Computed values

## rhombohedral cobalt platinum silicide Co3PtSi4 (R3, #146), Ga_Co, 1 out of 12
GGA-PBE results
remark: doubtful: the average over energy may be far from the value at the Fermi level itself, and can even change the other way
density of states N(E) averaged over approximately EF ± 0.4 eV: 0.381 states/eV per atom

## (11-20) wurtzite AlN surface, thickness t = 7.8 Å
HSE results
E_vac − E_CBM: 2.60 eV
measured: AlN (P63mc): electron affinity = 1.9 eV

## monoclinic ordered Hf0.75Zr0.25S2 (C2/m, #12)
PBE+D3(BJ) results
a: 23.81 Å
unit-cell edge length b: 3.611 Å
lattice constant c: 6.245 Å
β (conventional cell): 105.2 deg

## cubic Zr-Ni compound ZrNi2 (Fd-3m, #227), Co_Ni, 1 out of 16
RPBE results
density of states N(E) averaged over approximately EF ± 0.4 eV: 1.013 states/eV per atom

## tetragonal calcium ruthenium germanide CaRu2Ge2 (I4/mmm, #139), V_Ge^{0}, pure-element reservoirs, 25-atom supercell
optB86b-vdW results
remark: doubtful: it includes the strain energy of another functional's geometry
formation energy E_f: 3.76 eV

## monoclinic NaOH (P2_1/m, #11)
RPBE results
remark: doubtful: it relaxed to a cell whose proportions differ from the given one's by over 8%
formation energy from the elements: -1.31 eV atom⁻¹
measured: NaOH (rhombic, Cmcm): formation enthalpy = -425 kJ/mol (298 K)

## (100) tetragonal niobium boride Nb3B2 surface (P4/mbm, #127), thickness t = 6.2 Å
GGA-PBE results
WF: 3.45 eV
measured: Nb3B2 (P4/mbm): work function = 3.3 eV (thermionic emission)

## (100) orthorhombic ordered Ga0.8Al0.2Sb surface (Imm2, #44), thickness t = 6.6 Å
GGA-PBE results
IP: 4.65 eV

## hexagonal La-Sn compound La5Sn3 (P6_3/mcm, #193), V_Sn^{0}, 32-atom supercell, La-rich conditions
LDA results
remark: doubtful: it includes the strain energy of another functional's geometry
formation energy E_f: 1.35 eV

## trigonal ordered MoS0.5Te1.5 (P3m1, #156)
rev-vdW-DF2 results
a: 3.438 Å
lattice constant c: 13.61 Å

## orthorhombic BSb (Fmm2, #42)
rev-vdW-DF2 results
average volume per atom: 23.6 Å³/atom

## CaCH2O3Cl (C2/m), La substituting for Ca, 1 in 4
r²SCAN results
total spin magnetic moment of the cell: 0.999 μ_B
largest on-site spin moment: 0.155 μ_B

## orthorhombic ZrSi3O8 (Cmmm, #65)
SevenNet-l3i5+D3(BJ) (machine-learned potential) results
average volume per atom: 9.2 Å³/atom

## orthorhombic zirconium platinum silicide ZrPtSi (Pnma, #62), Ir_Pt, 25% Ir substitution
GGA-PBEsol results
a: 6.575 Å
unit-cell edge length b: 3.886 Å
lattice constant c: 7.513 Å
mean dopant–neighbour distance over the 4 closest atoms: 2.456 Å
volumetric strain based on volume per atom: -0.478 %

## (001) cubic ZrC surface, thickness t = 7.1 Å
GGA-PBEsol results
density of states N(E) averaged over approximately EF ± 0.2 eV: 0.188 states/eV per atom

## monoclinic platinum silver hydride PtAg2H2 (C2/m, #12)
GGA-PBE results
density of states N(E) averaged over approximately EF ± 0.4 eV: 0.143 states/eV per atom